Simulation summary

InPS2Se2 (P1) by DFT (PBEsol) (remark: doubtful) → conduction-band effective mass 1.13 m₀
cubic NaMoGa2F6 (Fm-3m) by mBJ → conduction-band effective mass 0.64 m₀
orthorhombic PbCd3SeTe3 (Pmm2), +1% isotropic strain within the (001) plane by DFT (PBEsol) → conduction-band effective mass 0.25 m₀
wurtzite CdSe (P63mc) by hybrid DFT (HSE06) → conduction-band effective mass 0.11 m₀; vs expt.: electron mass 0.13 m_e (at Γ)
Pb2SSe, 2D sheet, -0.8% in-plane biaxial strain by DFT-LDA (remark: doubtful) → conduction-band effective mass 0.12 m₀
monoclinic BaSr2Mg3O6 (C2), strained +4.5% in shear between [100] and [010] by hybrid DFT (HSE06) → conduction-band effective mass 0.41 m₀
rhombohedral Ag3NbS3Se (R3m) by DFT (r2SCAN) → conduction-band effective mass 1.33 m₀
orthorhombic NiTa2O6 (Cmmm) by mBJ (remark: not the ground state; doubtful) → conduction-band effective mass 1.00 m₀
tetragonal BiNbO4 (I41/a) by SCAN → conduction-band effective mass 0.96 m₀
SrCaO2 (R-3m), -2% biaxial strain in the (0001) plane by DFT (r2SCAN) → conduction-band effective mass 0.53 m₀
hexagonal ZnTe (P6422), -2.4% isotropic strain within the (11-20) plane by DFT (r2SCAN) → conduction-band effective mass 0.09 m₀; vs expt.: unstrained ZnTe (F-43m): electron mass 0.12 m_e (average weighted mass)
orthorhombic AuHg2InS4 (Pmn21) by DFT (PBEsol) → conduction-band effective mass 0.31 m₀
monoclinic NaCN (Cc), external pressure of 0.5 GPa by DFT (r2SCAN) → conduction-band effective mass 0.91 m₀
monoclinic MgHgZn2TeSe3 (Cm) by DFT (r2SCAN) → conduction-band effective mass 0.13 m₀
Cs2Ca2AsSb (P4mm) by PBEsol+D3(BJ)+U+SOC → conduction-band effective mass 0.22 m₀
monoclinic Ge2TeS3 (C2), ε = +1% along [010], all other strain components zero by revTPSS → conduction-band effective mass 0.47 m₀
tetragonal Rb2SrCdP2 (P-4m2) by DFT (r2SCAN) → conduction-band effective mass 0.17 m₀
hexagonal ScInS2 (P63/mmc), biaxially strained by +1% in the (10-10) plane, cell otherwise fixed by r2SCAN+rVV10+SOC → conduction-band effective mass 0.43 m₀
Sn3P4 (P-43m) by vdW-DF3-opt2 → conduction-band effective mass 0.30 m₀
orthorhombic W3MoO12 (Pmmm), -1.6% isotropic strain within the (010) plane by DFT (r2SCAN) (remark: doubtful) → conduction-band effective mass 0.26 m₀
rhombohedral BiCuO2 (R-3m) by hybrid DFT (HSE06) → conduction-band effective mass 0.43 m₀
rhombohedral Sr3Bi2Se6 (R-3m), -1.2% [1-100] uniaxial strain by rev-vdW-DF2 → conduction-band effective mass 0.22 m₀
orthorhombic Cs2CdClI3 (Immm) by DFT (PBEsol) → conduction-band effective mass 0.44 m₀
tetragonal InVO4 (I41/a) by DFT (PBEsol) → conduction-band effective mass 1.11 m₀